Simulation summary

Calculations on splitting of an adsorbed CH species into atomic C and atomic H, both adsorbed on Ru(0001) with r²SCAN+rVV10//rev-vdW-DF2 (remark: not checked against measurements) yield a reaction energy (each species adsorbed separately) of -0.04 eV.
Calculations on the reaction OH* + BuPO3H2 → O2P(OH)Bu* + H2O (BuPO3H2 = butylphosphonic acid) on amorphous SiO2 with 4.1 OH per nm² (1.45 nm² cell) with optB88-vdW//r²SCAN+rVV10 (remark: not checked against measurements; one patch of a glass that a learned potential made; the slab has a lower form) yield a reaction energy (from the separated reactants to the adsorbed products) of -1.37 eV, a reaction energy (from the separated reactants to the separated products) of -0.96 eV and a desorption energy of the gaseous product of 0.41 eV.
Calculations on the reaction O-H* + SiMe3(NMe2) → O-SiMe3* + HNMe2 (first ligand exchange) on hydroxylated α-Al2O3(1-102), with 4.1 terminal OH and 4.1 bridging OH per nm² (1.22 nm² cell) with r²SCAN+rVV10 (remark: not checked against measurements) yield a reaction energy (from the separated reactants to the separated products, at the best site found) of -1.08 eV.
Calculations on the reaction SiHCl* → SiCl* + H* on Ni/Si-terminated NiSi(111) with optB88-vdW//rev-vdW-DF2 (remark: not checked against measurements) yield a reaction energy (each species adsorbed separately) of -0.73 eV.
Calculations on the splitting of CH3NC(CH2)NCH2* into CH3NC(CH2)N* and CH2* on the NiSi2(111) surface with silicon as the outermost layer with r²SCAN+rVV10//rev-vdW-DF2 (remark: not checked against measurements) yield a reaction energy (each species adsorbed separately) of 0.17 eV.
With RPBE//rev-vdW-DF2, we obtain for the reaction SiH2Cl* → SiH2* + Cl* on Mo(111) (remark: not checked against measurements) a reaction energy (each species adsorbed separately) of -0.66 eV.
Calculations on the reaction Ir(EtCp)* + O* → Ir(cyclo[C(CHCH3)CHCHCHCH])* + OH* on Ir(111) with optB88-vdW//rev-vdW-DF2 (remark: this method puts whole depositions too far uphill) yield a reaction energy (each species adsorbed separately) of 0.48 eV.
With HSE06-D3(BJ)//r²SCAN+rVV10, we obtain for the etch step F(g) → F (on the site's own Si), with the surface's Ge-Si (the named bond) parted (the first reaction of F• near the Si-Ge back bond of (*Ge)2SiF2; once the site has reacted with 1 F2) on Si0.5Ge0.5(100)-(2×1) with one F per dimer atom (starting geometry around one Si atom: Si-F bonds of 1.58 and 1.59 Å, Si-Ge bonds of 2.37 and 2.37 Å, in a cell of 1.22 nm²) (remark: not checked against measurements; a structure isn't fully relaxed; its electronic state is in doubt; one random arrangement of the alloy) a reaction energy (from the separated reactants to the product) of -3.90 eV.